Simulation summary

formula; symmetry; system; theory; nearest-neighbor Mo-Se distance (charge state +3) [Å]; nearest-neighbor Mo-Se distance (charge state +2) [Å]; nearest-neighbor Mo-Zn distance (charge state +1) [Å]; nearest-neighbor Mo-Zn distance (charge state 0) [Å]; nearest-neighbor Mo-Zn distance (charge state -1) [Å]
ZnMgSe2; P-4m2; molybdenum interstitial defect (Mo_i), chemically ordered alloy; r2SCAN+rVV10; 2.71; 2.64; 2.57; 2.56; 2.49